TiB2 in P6/mmm, F at an interstitial site, most stable site, F next to 1 B and 3 Ti, F taken from HF with release of H2 by r²SCAN+rVV10 on rescaled r²SCAN geometries (remark: not checked against measurements) → energy of solution ΔE_sol (ZPE not included) 6.46 eV, impurity solution energy after r2SCAN zero-point correction 6.44 eV